First-principles data

CrMn3Te8 [R-3m] by HSE03 => largest spin moment on one atom 4.008 μB
In4Ga4Se7Te [Pm], Pb dopant on an In site (Pb_In) (site 1 of 4), doped with 12.5% lead by r2SCAN+rVV10 => calculated widest gap near the Fermi level 0.201 eV, calculated gap between filled and empty levels 0.000 eV
Ta2Pd [Fmmm] by r2SCAN+rVV10+SOC => density of states within about 0.4 eV of the Fermi level 0.759 states/eV per atom
CaNiAl, (010) film, thickness ≈ 8 Å, indices referred to the ordered cell, Pd substituted for the outermost Ni by HSE06 hybrid DFT => density of states within about 0.2 eV of the Fermi level 0.303 states/eV per atom
Mg4La3Ag4 [Immm] by GGA-PBEsol => formation energy -0.23 eV/atom
TaMo2RuGe8 [Pm], neutral vacant Ge site (Vac_Ge) (site 4 of 8), 24-atom cell, chemical potentials of the pure elements by r2SCAN+rVV10 => formation energy 2.94 eV
HfZrInAl [P4mm], Fe dopant on an Al site (Fe_Al), 1/8 substitution by r2SCAN+rVV10 (remark: doubtful) => net spin moment of the cell 0.152 μB
CoGaSn [F-43m], Al dopant on a Ga site (Al_Ga), 1/8 substitution by rev-vdW-DF2 (remark: doubtful: it includes the strain energy of another functional's geometry) => substitution energy -0.31 eV